Calculated properties

crystal; space group; system; functional; result
TiNb2CN2; Imm2, #44; +0.75% uniaxial strain along [001]; PBEsol; "longest distance from Nb to its first shell of neighbours 2.229 Å; mean transverse strain -0.197 %"
ordered NbAs0.5P0.5; Cc, #9; +1.6% biaxial strain in the (001) plane; r2SCAN; "longest distance from Nb to its first shell of neighbours 2.667 Å; strain normal to the (001) plane -1.534 %"
ZrNb7; P2/m, #10; -1.5% biaxial strain in the (100) plane; PBEsol; "longest distance from Nb to its first shell of neighbours 3.351 Å; strain normal to the (100) plane 2.248 %"
NbWAs2P2; Cm, #8; +1.5% uniaxial strain along [001]; r2SCAN; "longest distance from Nb to its first shell of neighbours 3.302 Å; mean transverse strain -0.485 %"
ScNbH2; Pmmm, #47; +1.6% uniaxial strain along [100]; PBE; "longest distance from Nb to its first shell of neighbours 1.934 Å; mean transverse strain -0.345 %"
K2TaNbO6; Amm2, #38; +1.5% biaxial strain in the (001) plane; PBEsol; "longest distance from Nb to its first shell of neighbours 2.023 Å; strain normal to the (001) plane -1.035 %"
TaNbCN; Cm, #8; +2.4% uniaxial strain along [100]; PBE; "longest distance from Nb to its first shell of neighbours 2.324 Å; mean transverse strain -0.633 %"
Li2TaNbO6; Amm2; -; PBEsol; longest distance from Nb to its first shell of neighbours 1.976 Å
YNbO4; P21/c, #14; +1.2% uniaxial strain along [001]; PBE; "longest distance from Nb to its first shell of neighbours 2.072 Å; mean transverse strain -0.397 %"
Ta3NbO10; Amm2; -; PBEsol; longest distance from Nb to its first shell of neighbours 1.987 Å
TaNbO5; Pmm2; +2% biaxial strain in the (100) plane; PBE; "longest distance from Nb to its first shell of neighbours 2.283 Å; strain normal to the (100) plane -1.422 %"
HfTa2Nb2C5; Cm, #8; -0.8% biaxial strain in the (001) plane; PBEsol; "longest distance from Nb to its first shell of neighbours 2.254 Å; strain normal to the (001) plane 0.418 %"